DFT results

According to HSE06, trigonal Pb$_{2}$CdCl$_{6}$ (space group P-31m, #162) has a calculated lowest direct band-gap energy E$_{dir}$ of 4.061 eV. At the r2SCAN+D3(BJ) level, hexagonal Ni$_{3}$GeTe$_{2}$ (space group P6$_{3}$/mmc, #194) shows a near-Fermi-level density of states (DOS, window half-width ≈ 0.4 eV) of 0.538 states/eV per atom. According to r2SCAN+D3(BJ), orthorhombic LuVPO (space group Pmma, #51) has a formation enthalpy of -1.9 eV/atom. At the CHGNet 0.3.0 (machine-learned potential) level, Nb5B6 (space group Cmmm) (+1.5% uniaxial strain along [010], other dimensions held) shows an E$_{strain}$ of 2.631 meV atom⁻¹ and a uniaxial stress (tension positive) of 4.620 GPa. According to HSE06+D3, C2H6N10O2 (space group P-1) (at 3 GPa) (remark: doubtful: two programs disagree under rVV10) has a m$_{e}$* of 2.68 mₑ. At the PBEsol level, cubic ScAgLi$_{2}$ (space group Fm-3m, #225) shows a formation enthalpy of 0.0 eV/atom. According to HSE06, orthorhombic In$_{2}$GaAlN$_{4}$ (space group Imm2, #44) (+1% biaxial strain in the (001) plane) has an average volume per atom of 13 Å³ per atom. According to PBEsol, Nb5W4 (space group I4/mmm) (-1% biaxial strain in the (001) plane) has an average volume per atom of 16 Å³ per atom. According to LDA, Au2SnSb (space group P4/mmm) (-0.8% uniaxial strain along [110]) has a near-Fermi-level density of states (DOS, window half-width ≈ 0.2 eV) of 0.441 states/eV per atom and an average Fermi velocity of 11.47 10⁵ m/s. At the r2SCAN level, orthorhombic WRu$_{2}$Pt (space group Amm2, #38) (-3% biaxial strain in the (001) plane) shows an average volume per atom of 14 Å³ per atom. According to r2SCAN, ZrNbCAs (space group P-3m1) (P-3m1 order with 15% unlike pairs) has a formation enthalpy of -1.0 eV/atom. At the rVV10 level, C17H10N5O8Te4 (space group P-1) shows a mass density of 2.719 g/cc, a mean NN distance of 1.271 angstrom, a lattice parameter a of 9.244 angstrom, a length of lattice vector b of 11.33 angstrom, a c of 12.20 angstrom and a ⟨d⟩ from the Te site to its 2 NNs of 2.103 angstrom. According to HSE06, triclinic Mg$_{3}$Zn$_{3}$S$_{5}$Se (space group P1, #1) has a calculated lowest direct band-gap energy E$_{dir}$ of 3.761 eV. At the PBEsol level, TiFe4Ir (space group F-43m) (+2.4% uniaxial strain along [001]) shows a total magnetic moment per atom of 1.2 μB per atom. At the PET-OMat-S (machine-learned potential) level, hexagonal ZnZr$_{3}$C$_{2}$ (space group P6$_{3}$/mmc, #194) shows an average volume per atom of 16 Å³ per atom. At the PET-OMat-S (machine-learned potential) level, cubic Mo$_{3}$Mg (space group Pm-3n, #223) (on the lattice of Mo3Zn) shows a G$_{Hill}$ of 35.47 GPa, a Young's modulus E in the Hill approximation of 100.9 GPa, a C11 of 252.2 GPa, a C12 of 198.1 GPa, a C44 of 42.49 GPa and a Poisson's ratio from the Hill-averaged bulk and shear moduli of 0.422.